Relaxed structures from a DFT study of randomly placed Ta atoms on W sites in W (Im-3m); 6.0 per 100 lattice sites

They can include metastable forms, forms that only their symmetry keeps from distorting, and reference structures, such as a clean host or a free molecule. Many lattices were held, and may come from another functional. Learned potentials proposed many of the starting structures, and made any amorphous part.

A periodic cell (12 Ta and 188 W atoms), relaxed in PBEsol with the lattice free:
200
Lattice="-3.1439 -6.2976 -12.6009 3.1441 -12.5906 6.2981 -14.1734 -1.5756 4.7324" pbc="T T T"
W -4.72 -7.869 -11.02
W -6.306 -9.436 -9.436
W -3.139 -9.435 -9.434
W -6.286 -6.306 -9.437
W -3.143 -6.298 -9.449
W -1.563 -14.157 -7.869
W -7.871 -11.016 -7.867
W -4.718 -11.012 -7.869
W -1.568 -11.016 -7.87
W -14.167 -7.869 -7.866
W -11.015 -7.871 -7.874
W -7.87 -7.874 -7.869
W -4.722 -7.868 -7.87
W -1.574 -7.872 -7.875
W -4.719 -4.729 -7.871
W 0 -18.878 -6.298
W -6.3 -15.74 -6.296
W -3.137 -15.73 -6.306
W -12.587 -12.602 -6.284
W -9.452 -12.584 -6.288
W -6.288 -12.581 -6.285
W -3.145 -12.586 -6.297
W -15.75 -9.435 -6.284
W -12.585 -9.44 -6.286
W -9.444 -9.446 -6.298
W -6.297 -9.443 -6.295
W -3.147 -9.444 -6.296
W -12.605 -6.306 -6.304
W -9.437 -6.307 -6.304
W -6.294 -6.302 -6.295
W -3.147 -6.301 -6.303
W -7.874 -17.318 -4.72
Ta -4.725 -17.314 -4.722
W -1.574 -17.316 -4.725
W -14.165 -14.165 -4.717
W -11.023 -14.164 -4.718
W -7.876 -14.164 -4.72
W -4.724 -14.164 -4.72
W -1.571 -14.163 -4.73
W -14.167 -11.02 -4.717
W -11.017 -11.021 -4.721
W -7.871 -11.016 -4.72
W -4.723 -11.019 -4.722
W -1.575 -11.016 -4.731
W -14.172 -7.872 -4.717
W -11.021 -7.875 -4.728
W -7.869 -7.874 -4.727
W -4.723 -7.872 -4.724
W -1.576 -7.874 -4.731
W -7.869 -4.724 -4.725
W -4.724 -4.729 -4.725
W -1.575 -4.726 -4.73
W 0.009 -15.753 -3.163
W -3.162 -12.58 -3.161
W 0.008 -12.585 -3.165
W -9.448 -9.452 -3.153
W -6.296 -9.445 -3.152
W -3.149 -9.444 -3.151
W -0.002 -9.442 -3.157
W -6.296 -6.298 -3.151
W -3.158 -6.307 -3.162
W -3.159 -3.144 -3.156
W -9.449 -18.886 -3.147
W -6.309 -18.897 -3.141
W -12.595 -15.738 -3.143
W -9.451 -15.742 -3.146
W -6.312 -15.732 -3.139
W -3.152 -15.741 -3.149
W -12.595 -12.593 -3.142
W -9.449 -12.598 -3.147
W -6.303 -12.59 -3.145
W -12.6 -9.449 -3.145
W -15.745 -6.305 -3.145
W -12.607 -6.309 -3.142
W -9.439 -6.304 -3.144
W -6.299 -3.151 -3.145
W -14.167 -17.314 -1.567
W -11.026 -17.314 -1.573
W -7.878 -17.315 -1.573
W -4.727 -17.318 -1.574
W -14.171 -14.168 -1.573
W -11.022 -14.171 -1.573
W -7.876 -14.168 -1.575
W -4.732 -14.165 -1.57
Ta -1.588 -14.179 -1.588
W -14.173 -11.021 -1.571
W -11.031 -11.033 -1.582
W -7.865 -11.03 -1.581
W -4.727 -11.016 -1.576
W -1.584 -11.009 -1.588
W -14.176 -7.873 -1.573
W -11.04 -7.875 -1.59
W -7.855 -7.871 -1.592
W -4.722 -7.873 -1.576
W -1.575 -7.872 -1.583
W -14.171 -4.73 -1.572
W -11.03 -4.715 -1.58
W -7.862 -4.712 -1.579
W -4.727 -4.723 -1.576
Ta -1.578 -4.721 -1.578
W -1.577 -1.571 -1.573
W -12.602 -18.886 0.006
W -3.162 -15.753 0.012
W 0.005 -15.753 0.004
W -12.597 -15.742 0
W -9.458 -15.734 -0.007
W -6.295 -15.733 -0.005
W -12.602 -12.597 0.001
W -9.45 -12.594 0.001
W -6.301 -12.594 0.001
W -3.162 -12.584 0.008
Ta 0.007 -12.587 0.004
W -12.604 -9.449 0.004
Ta -9.449 -9.447 0
W -6.295 -9.448 -0.001
W -3.154 -9.444 -0.006
W -0.003 -9.444 -0.005
W -12.6 -6.296 0
Ta -9.448 -6.295 0.002
W -6.299 -6.295 -0.001
W -3.168 -6.315 -0.002
W 0.015 -6.312 -0.004
W -9.446 -3.149 0.004
W -6.301 -3.147 0.004
W -3.17 -3.133 0.003
W 0.015 -3.127 0.002
W -11.025 -17.315 1.577
Ta -7.876 -17.316 1.573
W -11.022 -14.168 1.572
W -7.874 -14.167 1.574
W -4.728 -14.165 1.58
W -1.587 -14.177 1.585
W 1.58 -14.177 1.581
W -11.032 -11.032 1.583
W -7.866 -11.029 1.584
W -4.728 -11.021 1.572
W -1.596 -11.016 1.576
W -14.169 -7.88 1.567
W -11.04 -7.875 1.593
W -7.859 -7.87 1.593
W -4.725 -7.872 1.573
W -1.582 -7.862 1.565
W -14.169 -4.717 1.567
W -11.029 -4.714 1.587
W -7.863 -4.713 1.586
W -4.728 -4.72 1.579
Ta -1.579 -4.719 1.58
W -7.875 -1.576 1.58
W -4.728 -1.573 1.58
W -12.591 -15.75 3.145
W -12.59 -12.582 3.139
W -6.3 -12.591 3.148
W -6.309 -9.454 3.146
W -3.145 -9.456 3.139
Ta -0.002 -9.441 3.15
W -12.605 -6.307 3.146
W -6.307 -6.288 3.147
W -9.441 -3.135 3.15
W -9.456 -15.737 3.158
W -6.293 -15.728 3.157
W -9.447 -12.595 3.153
W -3.159 -12.597 3.153
W -0.006 -12.591 3.153
W -12.599 -9.448 3.154
W -9.453 -9.446 3.155
W -9.442 -6.301 3.15
W -3.154 -6.293 3.155
W 0.01 -6.3 3.162
W -12.605 -3.142 3.151
W -6.302 -3.149 3.154
W -11.028 -14.177 4.719
W -7.865 -14.17 4.72
W -4.725 -14.164 4.729
W -1.582 -14.168 4.727
W -11.028 -11.008 4.719
W -7.869 -11.011 4.721
W -4.73 -11.02 4.724
W -1.585 -11.029 4.736
W 1.579 -11.023 4.736
W -11.021 -7.869 4.735
W -7.874 -7.87 4.734
Ta -4.727 -7.869 4.728
W -1.584 -7.86 4.736
Ta -11.019 -4.722 4.734
W -7.875 -4.719 4.733
W -9.453 -15.74 6.303
W -12.585 -12.592 6.304
Ta -9.447 -12.592 6.304
W -6.303 -12.592 6.302
W -3.163 -12.6 6.294
W 0.003 -12.597 6.297
W -12.591 -9.434 6.297
W -9.451 -9.443 6.306
W -6.311 -9.449 6.313
W -12.604 -6.302 6.32
W -11.03 -14.176 7.892
W -7.868 -14.167 7.886
W -11.032 -11.01 7.889
W -7.869 -11.006 7.887
W -9.452 -12.59 9.459

A periodic cell (12 Ta and 188 W atoms), relaxed in PBEsol with the lattice free:
200
Lattice="0.0052 -6.2935 -12.6028 -12.6011 -6.2932 3.1558 -6.2978 12.5873 -6.2989" pbc="T T T"
W -6.296 6.285 -18.888
W -7.861 4.722 -17.318
W -15.735 -0.007 -15.73
Ta -12.589 -0.002 -15.743
W -9.437 0 -15.744
W -6.292 0.006 -15.747
W -3.147 0.006 -15.749
W -12.6 3.142 -15.729
W -9.431 3.141 -15.736
W -6.289 3.148 -15.747
W -6.291 6.295 -15.747
W -17.32 -1.575 -14.163
W -14.179 -1.581 -14.159
W -11.012 -1.577 -14.16
W -7.87 -1.562 -14.173
W -4.721 -1.563 -14.174
W -17.32 1.575 -14.163
W -14.175 1.583 -14.156
W -11.009 1.581 -14.155
W -7.865 1.577 -14.172
W -4.719 1.576 -14.174
W -11.019 4.723 -14.165
W -7.865 4.721 -14.17
W -4.718 4.717 -14.177
W -12.609 -6.28 -12.586
W -9.446 -6.278 -12.587
Ta -6.312 -6.289 -12.598
W -3.128 -6.288 -12.593
W -15.743 -3.145 -12.595
W -12.596 -3.145 -12.593
W -9.451 -3.135 -12.596
W -6.305 -3.128 -12.591
W -3.136 -3.127 -12.592
W -15.747 0 -12.59
W -12.594 0 -12.591
W -9.442 0.003 -12.594
W -6.294 0.006 -12.599
W -3.145 0.006 -12.601
W -15.744 3.146 -12.595
W -12.595 3.15 -12.59
W -9.445 3.146 -12.594
W -6.295 3.145 -12.601
W -9.447 6.29 -12.599
W -6.304 6.283 -12.611
W -14.175 -7.855 -11.017
W -11.024 -7.858 -11.016
W -7.877 -7.866 -11.006
Ta -4.707 -7.873 -11.006
W -14.172 -4.717 -11.021
W -11.026 -4.713 -11.017
W -7.886 -4.705 -11.01
W -4.712 -4.705 -11.014
W -1.565 -4.715 -11.018
W -14.171 -1.573 -11.018
W -11.022 -1.571 -11.02
W -7.871 -1.568 -11.024
W -4.721 -1.564 -11.023
W -1.572 -1.571 -11.027
W -17.321 1.572 -11.022
W -14.168 1.572 -11.02
W -11.019 1.572 -11.019
W -7.869 1.572 -11.025
W -4.72 1.572 -11.029
W -14.171 4.718 -11.023
W -11.022 4.715 -11.024
W -7.875 4.713 -11.026
W -4.72 4.716 -11.029
W -7.864 7.854 -11.034
W -3.147 -3.143 -9.451
W -15.737 -0.01 -9.455
W -6.297 -0.001 -9.452
W -3.147 -0.002 -9.455
W -6.306 3.133 -9.46
W -15.736 3.153 -9.455
W -12.599 6.287 -9.451
W -9.448 6.288 -9.452
W -6.311 6.286 -9.451
W -12.602 -9.426 -9.432
W -9.441 -9.426 -9.432
W -12.598 -6.288 -9.444
W -9.452 -6.289 -9.441
W -6.305 -6.28 -9.433
W -3.134 -6.283 -9.433
W -15.746 -3.148 -9.448
W -12.596 -3.146 -9.447
W -9.447 -3.145 -9.45
W -6.297 -3.139 -9.445
W -12.594 -0.002 -9.447
W -9.446 -0.001 -9.45
W -12.593 3.14 -9.45
W -9.448 3.144 -9.449
W -6.303 9.444 -9.441
W -11.024 -7.861 -7.868
W -7.875 -7.864 -7.865
W -14.173 -4.721 -7.873
W -11.023 -4.718 -7.874
W -7.873 -4.72 -7.871
W -4.723 -4.717 -7.872
W -1.575 -4.721 -7.88
W -14.167 -1.578 -7.875
W -11.021 -1.574 -7.878
W -7.872 -1.575 -7.88
W -4.722 -1.574 -7.88
W -1.572 -1.574 -7.883
Ta -17.319 1.57 -7.874
W -14.169 1.567 -7.871
W -11.021 1.568 -7.877
W -7.875 1.569 -7.879
W -4.722 1.57 -7.88
W -17.314 4.709 -7.884
W -14.176 4.71 -7.884
W -11.012 4.704 -7.885
W -7.871 4.716 -7.875
Ta -4.722 4.715 -7.876
W -11.02 7.859 -7.878
W -7.865 7.855 -7.861
W -12.597 -9.439 -6.297
W -12.598 -6.292 -6.298
W -9.447 -6.295 -6.298
W -6.297 -6.293 -6.296
W -15.739 -3.159 -6.306
W -9.449 -3.15 -6.305
W -12.595 -3.147 -6.302
W -6.302 -3.146 -6.304
W -3.151 -3.147 -6.305
W -0.003 -3.143 -6.317
W -15.728 -0.004 -6.297
W -12.595 -0.004 -6.304
W -9.448 -0.002 -6.306
W -6.296 -0.003 -6.309
W -3.152 0 -6.313
W -15.737 3.147 -6.287
W -12.594 3.139 -6.3
W -9.447 3.145 -6.301
W -6.307 3.137 -6.295
W -3.143 3.138 -6.296
W -15.74 6.283 -6.308
Ta -12.593 6.289 -6.299
W -9.443 6.287 -6.297
W -6.305 6.301 -6.288
W -9.431 9.43 -6.302
W -6.29 9.437 -6.289
W -11.023 -7.866 -4.728
W -14.171 -4.723 -4.727
W -11.024 -4.725 -4.731
W -7.876 -4.724 -4.728
W -4.733 -4.732 -4.737
W -14.177 -1.575 -4.726
W -11.033 -1.582 -4.737
W -7.865 -1.582 -4.741
W -4.733 -1.568 -4.743
W -1.577 -1.573 -4.748
W -17.32 1.571 -4.716
W -14.169 1.568 -4.718
W -11.032 1.58 -4.736
W -7.868 1.584 -4.74
W -4.726 1.573 -4.73
W -1.587 1.583 -4.744
W -17.315 4.712 -4.707
W -14.185 4.697 -4.72
W -11.003 4.703 -4.721
W -7.87 4.722 -4.72
W -4.723 4.724 -4.724
W -14.189 7.88 -4.719
W -11.002 7.88 -4.716
W -7.863 7.864 -4.717
W -4.722 7.869 -4.718
W -12.6 -6.296 -3.154
W -9.449 -6.297 -3.157
W -12.609 -3.157 -3.163
W -9.441 -3.159 -3.159
W -6.298 -3.153 -3.158
Ta -3.153 -3.154 -3.153
W -12.609 0.008 -3.156
Ta -9.445 0.011 -3.163
W -6.307 -0.004 -3.165
W -3.141 -0.006 -3.165
W -6.306 3.166 -3.159
W -3.148 3.163 -3.158
W -15.744 0.009 -3.134
W -15.751 3.145 -3.141
W -12.602 3.147 -3.142
W -9.449 3.152 -3.146
W -11.019 -4.715 -1.585
W -7.878 -4.72 -1.588
W -14.179 -1.57 -1.568
Ta -11.04 -1.578 -1.565
W -7.882 -1.591 -1.575
W -4.724 -1.572 -1.576
W -1.567 -1.579 -1.559
W -14.181 1.574 -1.568
W -11.038 1.585 -1.562
W -7.876 1.598 -1.573
Ta -4.715 1.593 -1.587
W -1.581 1.587 -1.566
Ta -12.605 -6.302 -0.008
W -6.305 -3.155 -0.006
W -12.618 -3.143 0.005
W -9.438 -3.145 0.008
Ta -11.02 -4.711 1.595

A periodic cell (12 Ta and 188 W atoms), relaxed in PBEsol with the lattice free:
200
Lattice="-0.0007 12.5957 6.2987 0 6.296 -12.5937 -15.7481 0.0006 0.0004" pbc="T T T"
W -14.163 7.861 -11.031
W -11.021 7.871 -11.02
W -7.877 7.869 -11.023
W -4.729 7.866 -11.021
W -1.582 7.857 -11.034
Ta -15.733 9.432 -9.46
W -15.746 6.293 -9.445
W -12.595 6.299 -9.445
W -9.453 6.296 -9.448
W -6.302 6.294 -9.449
W -3.15 6.29 -9.45
W -12.591 9.443 -9.44
W -9.452 9.445 -9.445
W -6.315 9.439 -9.436
W -3.154 9.426 -9.444
W -9.449 12.595 -9.442
W -6.314 12.606 -9.431
W -14.182 4.728 -7.878
W -11.016 4.734 -7.878
W -7.88 4.715 -7.881
W -4.716 4.712 -7.882
W -1.576 4.722 -7.868
W -14.16 7.858 -7.863
W -11.021 7.873 -7.871
W -7.884 7.88 -7.881
W -4.722 7.874 -7.879
W -1.582 7.857 -7.864
W -14.149 11.017 -7.867
W -11.017 11.017 -7.869
W -7.878 11.023 -7.869
W -4.735 11.023 -7.867
Ta -1.595 11.017 -7.871
W -14.167 14.175 -7.888
W -11.009 14.16 -7.879
W -7.872 14.17 -7.872
W -4.735 14.176 -7.868
W -1.588 14.184 -7.881
W -9.449 3.146 -6.293
W -0.001 3.146 -6.293
W -12.598 6.298 -6.297
W -9.45 6.298 -6.297
Ta -6.3 6.296 -6.303
W -3.147 6.293 -6.303
W 0 6.292 -6.295
W -15.737 9.433 -6.284
W -12.589 9.443 -6.291
W -9.452 9.445 -6.298
W -6.306 9.448 -6.295
W -3.163 9.434 -6.284
Ta -15.729 12.596 -6.292
W -12.591 12.593 -6.297
W -9.446 12.593 -6.296
W -6.304 12.596 -6.294
W -3.173 12.597 -6.292
Ta -12.591 15.746 -6.295
W -9.446 15.748 -6.298
W -6.303 15.744 -6.295
W -15.741 15.759 -6.304
W -3.165 15.759 -6.303
W -14.181 4.731 -4.717
W -11.017 4.73 -4.715
W -7.884 4.712 -4.717
W -4.716 4.711 -4.72
W -1.572 4.721 -4.726
W -14.172 7.87 -4.721
W -11.026 7.869 -4.724
W -7.886 7.876 -4.715
W -4.716 7.883 -4.719
W -1.57 7.865 -4.719
W -14.16 11.007 -4.705
W -11.028 11.008 -4.728
W -7.866 11.013 -4.728
W -4.732 11.024 -4.719
W -1.585 11.009 -4.706
W -14.172 14.169 -4.703
W -11.019 14.169 -4.722
W -7.863 14.179 -4.73
W -4.729 14.17 -4.72
Ta -1.589 14.182 -4.708
W -14.179 17.329 -4.715
W -11.013 17.329 -4.715
W -7.872 17.321 -4.724
W -4.729 17.32 -4.725
W -1.579 17.321 -4.722
W -6.311 3.133 -3.158
W -3.141 3.136 -3.162
W -15.744 6.295 -3.151
W -6.32 6.296 -3.167
W -3.128 6.297 -3.167
W -6.308 9.458 -3.153
W -3.14 9.456 -3.153
W -12.598 3.145 -3.149
W -9.45 3.147 -3.145
W 0.001 3.147 -3.147
W -12.598 6.298 -3.147
W -9.456 6.294 -3.148
W -15.744 9.441 -3.14
W -12.6 9.445 -3.149
W -9.453 9.443 -3.146
W -15.738 12.588 -3.13
W -12.595 12.59 -3.142
Ta -9.45 12.596 -3.146
W -6.301 12.598 -3.145
W -3.162 12.591 -3.131
W -12.598 15.746 -3.145
W -9.444 15.747 -3.146
W -6.299 15.744 -3.15
W -15.746 15.755 -3.133
W -3.161 15.753 -3.137
W -14.173 1.574 -1.574
W -11.023 1.573 -1.571
W -7.877 1.571 -1.574
W -4.726 1.569 -1.578
W -1.573 1.572 -1.578
W -14.18 4.713 -1.584
W -11.016 4.713 -1.581
W -7.881 4.719 -1.575
Ta -4.726 4.721 -1.575
W -1.569 4.719 -1.582
W -14.181 7.881 -1.582
W -11.016 7.877 -1.581
W -7.878 7.872 -1.57
Ta -4.725 7.878 -1.574
W -1.572 7.874 -1.573
W -14.175 11.022 -1.567
W -11.033 11.012 -1.561
W -7.868 11.015 -1.562
W -4.723 11.026 -1.571
W -1.573 11.022 -1.564
W -14.182 14.161 -1.571
W -11.022 14.17 -1.568
W -7.862 14.176 -1.562
W -4.726 14.168 -1.569
W -1.579 14.171 -1.565
W -12.598 0.002 0
W -9.447 0.004 0
W -0.002 0.003 -0.004
W -15.745 3.147 -0.007
W -12.595 3.147 -0.001
W -9.452 3.146 0.001
W -6.321 3.127 -0.001
W -3.136 3.127 -0.006
W -15.742 6.301 -0.006
Ta -12.598 6.297 0.001
W -9.455 6.297 0.001
W -6.33 6.308 0.01
W -3.122 6.308 0.007
W -12.598 9.449 0.001
W -9.45 9.446 0.004
W 0.001 9.45 0.001
W -6.31 9.462 0.011
W -3.141 9.462 0.01
W -12.601 12.594 0.006
W -9.447 12.591 0.006
W -6.298 12.598 0.005
W -3.151 12.599 0.006
W -0.003 12.593 0.006
Ta -12.598 15.743 0.002
W -6.3 15.741 -0.001
W -3.149 15.741 0.001
W -14.168 4.723 1.569
W -11.012 4.715 1.583
W -7.878 4.724 1.576
Ta -4.731 4.721 1.576
W -1.582 4.733 1.56
W -14.181 7.885 1.579
W -11.015 7.882 1.582
W -7.877 7.876 1.579
W -4.725 7.878 1.581
W -1.572 7.882 1.572
W -14.174 11.022 1.575
W -11.023 11.022 1.577
W -7.873 11.021 1.579
W -4.725 11.025 1.578
W -1.577 11.023 1.577
W -14.183 14.161 1.587
W -11.014 14.16 1.589
W -7.872 14.167 1.579
W -4.726 14.165 1.573
W -1.579 14.17 1.577
W -15.738 6.312 3.138
W -12.589 6.299 3.146
W -3.158 6.321 3.149
W -9.448 9.448 3.148
W -3.151 9.455 3.149
W -0.001 9.455 3.141
W 0.001 12.597 3.15
W -12.598 9.45 3.151
W -6.301 9.451 3.153
W -12.599 12.595 3.152
W -9.451 12.596 3.152
W -6.302 12.593 3.15
W -3.15 12.594 3.15
W -14.182 11.033 4.715
W -11.014 11.03 4.716
W -7.871 11.022 4.724
W -4.726 11.022 4.724
W -1.58 11.028 4.72
W -6.301 12.591 6.297
W -3.152 12.594 6.297
